Q: What does r2SCAN with a full core hole give for an O atom (of a hydroxyl; neighbours Ga at 1.87 Å (which has 4 O), In at 2.19 Å (6 O), In at 2.60 Å (5 O); H at 0.993 Å; 0.99 Å from the defect) at interstitial H (charge +1; as a hydroxyl; nearest metals Ga at 2.3 Å, Ga at 2.6 Å, In at 2.7 Å, Ga at 2.9 Å and Ga at 3.1 Å) in low-density non-crystalline InGaZnO4 (mass density 4.75 g/cm³) (remark: such values missed their lab check; a learned potential made the glass; includes a lasting rearrangement of the glass)?
A: The oxygen K-edge absorption threshold shift ΔE relative to the same atom in the absence of the defect is 1.56 eV and the O K-edge XAS centroid shift vs. the same atom in the defect-free structure is 1.07 eV.

Q: What does r2SCAN with a full core hole give for an O atom (neighbours Ga at 1.83 Å (which has 4 O), Ga at 1.86 Å (4 O), In at 2.27 Å (5 O); 3.31 Å from the defect) at an O vacancy (charge 0; the missing O was bonded to 3 Ga; nearest metals Ga at 1.7 Å, Ga at 2.2 Å, Ga at 2.2 Å, Ga at 3.4 Å and Ga at 3.5 Å) in amorphous In-Ga oxide (In:Ga = 1:5) (remark: such values missed their lab check; a learned potential made the glass; includes a lasting rearrangement of the glass)?
A: The oxygen K-edge absorption threshold shift ΔE relative to the same atom in the absence of the defect is -0.49 eV and the O K-edge XAS centroid shift vs. the same atom in the defect-free structure is -0.46 eV.

Task: estimate the LAK with a full core hole on r2SCAN geometries result for an O atom (neighbours Ga at 1.90 Å (which has 4 O), Zn at 2.02 Å (4 O), In at 2.10 Å (5 O), Zn at 2.41 Å (5 O); 2.47 Å from the defect) at an O vacancy (charge 0; the missing O was bonded to 1 In, 1 Ga and 2 Zn; nearest metals Zn at 1.6 Å, Zn at 1.7 Å, In at 2.2 Å, Ga at 2.4 Å and Zn at 2.8 Å) in amorphous indium gallium zinc oxide with an atomic ratio of In:Ga:Zn = 1:3:6 (remark: such values missed their lab check; a learned potential made the glass).
Answer: oxygen K-edge absorption threshold shift ΔE relative to the same atom in the absence of the defect -0.23 eV and O K-edge XAS centroid shift vs. the same atom in the defect-free structure -0.16 eV

Q: What does r2SCAN with a full core hole give for an O atom (neighbours Ga at 1.90 Å (which has 4 O), Ga at 1.99 Å (5 O), In at 2.14 Å (6 O), In at 2.60 Å (5 O); 2.51 Å from the defect) at an O vacancy (charge 0; the missing O was bonded to 1 In and 2 Ga; nearest metals Ga at 1.3 Å, In at 1.9 Å, Ga at 2.0 Å, Zn at 3.3 Å and Ga at 3.4 Å) in amorphous indium gallium zinc oxide with an atomic ratio of In:Ga:Zn = 1:4:1 (remark: such values missed their lab check; a learned potential made the glass)?
A: The oxygen K-edge absorption threshold shift ΔE relative to the same atom in the absence of the defect is -0.57 eV and the O K-edge XAS centroid shift vs. the same atom in the defect-free structure is -0.11 eV.

Q: What does r2SCAN with half a core hole give for an O atom (of a hydroxyl; neighbours In at 2.07 Å (which has 5 O), In at 2.15 Å (6 O); H at 0.989 Å; 0.99 Å from the defect) at interstitial H (charge +1; as a hydroxyl; nearest metals Zn at 2.4 Å, In at 2.6 Å, In at 2.7 Å, In at 2.7 Å and Zn at 3.0 Å) in a-In-Zn-O (cation ratio In:Zn = 2:1) (remark: such values missed their lab check; a learned potential made the glass; includes a lasting rearrangement of the glass)?
A: The oxygen K-edge absorption threshold shift ΔE relative to the same atom in the absence of the defect is 2.19 eV and the O K-edge XAS centroid shift vs. the same atom in the defect-free structure is 1.46 eV.

Q: What does r2SCAN with half a core hole give for an O atom (neighbours Ga at 1.87 Å (which has 4 O), Zn at 1.91 Å (3 O), In at 2.18 Å (5 O), In at 2.48 Å (6 O); 2.47 Å from the defect) at an O vacancy (charge +2; the missing O was bonded to 2 In, 1 Ga and 1 Zn; nearest metals In at 2.3 Å, In at 2.3 Å, Ga at 2.3 Å, Zn at 2.4 Å and Ga at 3.6 Å) in amorphous In-Ga-Zn oxide (In:Ga:Zn = 3:2:1) (remark: such values missed their lab check; a learned potential made the glass; includes a lasting rearrangement of the glass)?
A: The oxygen K-edge absorption threshold shift ΔE relative to the same atom in the absence of the defect is 0.08 eV and the O K-edge XAS centroid shift vs. the same atom in the defect-free structure is -0.09 eV.

Task: estimate the r2SCAN with half a core hole result for an O atom (neighbours Ga at 1.82 Å (which has 4 O), Zn at 2.01 Å (4 O), In at 2.28 Å (5 O), In at 2.46 Å (6 O); 3.28 Å from the defect) at an O vacancy (charge +2; the missing O was bonded to 3 In; nearest metals In at 2.3 Å, In at 2.4 Å, In at 2.5 Å, Zn at 3.2 Å and In at 3.4 Å) in amorphous indium gallium zinc oxide with an atomic ratio of In:Ga:Zn = 2:1:2 (remark: such values missed their lab check; a learned potential made the glass; includes a lasting rearrangement of the glass).
Answer: oxygen K-edge absorption threshold shift ΔE relative to the same atom in the absence of the defect 0.05 eV and O K-edge XAS centroid shift vs. the same atom in the defect-free structure -0.29 eV

Q: What does LAK with a full core hole on r2SCAN geometries give for an O atom (of a hydroxyl; neighbours Ga at 1.89 Å (which has 4 O), In at 2.23 Å (6 O); H at 0.975 Å; 0.98 Å from the defect) at interstitial H (charge +1; as a hydroxyl; nearest metals Ga at 2.5 Å, In at 2.7 Å, In at 3.0 Å, Zn at 3.0 Å and Ga at 3.1 Å) in amorphous indium gallium zinc oxide with an atomic ratio of In:Ga:Zn = 1:2:1 (remark: such values missed their lab check; a learned potential made the glass)?
A: The oxygen K-edge absorption threshold shift ΔE relative to the same atom in the absence of the defect is 2.26 eV and the O K-edge XAS centroid shift vs. the same atom in the defect-free structure is 1.05 eV.

Task: estimate the r2SCAN with half a core hole result for an O atom (of a hydroxyl; neighbours In at 2.13 Å (which has 6 O), In at 2.24 Å (6 O); H at 0.975 Å; 0.98 Å from the defect) at interstitial H (charge +1; as a hydroxyl; nearest metals In at 2.6 Å, In at 2.6 Å, In at 2.8 Å, Zn at 2.9 Å and Zn at 3.1 Å) in a-In-Zn-O (cation ratio In:Zn = 1:1) (remark: such values missed their lab check; a learned potential made the glass).
Answer: oxygen K-edge absorption threshold shift ΔE relative to the same atom in the absence of the defect 2.06 eV and O K-edge XAS centroid shift vs. the same atom in the defect-free structure 1.21 eV

Q: What does r2SCAN with half a core hole give for an O atom (of a hydroxyl; neighbours Zn at 1.99 Å (which has 4 O), Zn at 2.01 Å (4 O), Zn at 2.03 Å (5 O); H at 0.985 Å; 0.99 Å from the defect) at interstitial H (charge +1; as a hydroxyl; nearest metals Zn at 2.4 Å, Zn at 2.4 Å, Zn at 2.4 Å, Ga at 2.6 Å and Zn at 2.8 Å) in a-Ga-Zn-O (cation ratio Ga:Zn = 1:2) (remark: such values missed their lab check; a learned potential made the glass; includes a lasting rearrangement of the glass)?
A: The oxygen K-edge absorption threshold shift ΔE relative to the same atom in the absence of the defect is 1.81 eV and the O K-edge XAS centroid shift vs. the same atom in the defect-free structure is 1.74 eV.

Task: estimate the r2SCAN with a full core hole result for an O atom (neighbours Ga at 1.93 Å (which has 6 O), Ga at 2.02 Å (5 O), In at 2.22 Å (6 O), In at 2.23 Å (6 O); 3.0 Å from the defect) at an O vacancy (charge +2; the missing O was bonded to 2 In and 1 Ga; nearest metals Ga at 2.0 Å, In at 2.2 Å, In at 2.6 Å, In at 3.0 Å and Ga at 3.4 Å) in a-In-Ga-O (cation ratio In:Ga = 2:1) (remark: such values missed their lab check; a learned potential made the glass).
Answer: oxygen K-edge absorption threshold shift ΔE relative to the same atom in the absence of the defect -0.29 eV and O K-edge XAS centroid shift vs. the same atom in the defect-free structure 0.24 eV